Crystal, System, Functional, Remark, Result
"(OH + H)/GaAs(110) (one Ga-OH bond per top Ga, one As-H bond per top As)", "surface O atom (bonded to Ga, and to Si of the adsorbate; level with the adsorbate-free surface's top heavy atom) beside the adsorbed product of the step O-H* + Si2Cl6 → O-Si(SiCl3)Cl2* + HCl (SiCl3 = trichlorosilyl), adsorption density 0.74 nm⁻²", r²SCAN+rVV10, "the surface is metastable, as it has a lower form; the product may have lower forms", bond distance R(O–Ga) 1.85 Å; r(O_surf–Si_ads) 1.58 Å
a-InGaZnO4 functionalized with OH at 6.9 groups/nm², "surface O atom (bonded to Ga and In, and to Ti of the adsorbate; 0.4 Å below the adsorbate-free surface's top heavy atom) beside the adsorbed product of the step O-Ti(NMe2)3* + H2O → O-Ti(NMe2)2(OH)* + HNMe2 (earlier: Ti(NMe2)4 binds at O-H and loses NMe2 as HNMe2), adsorption density 0.86 nm⁻²", r²SCAN+rVV10, "one small patch, and a learned potential made the glass; the surface is metastable, as it has a lower form; the product may have lower forms", bond distance R(O–Ga) 1.92 Å; bond distance R(O–In) 2.06 Å; r(O_surf–Ti_ads) 1.99 Å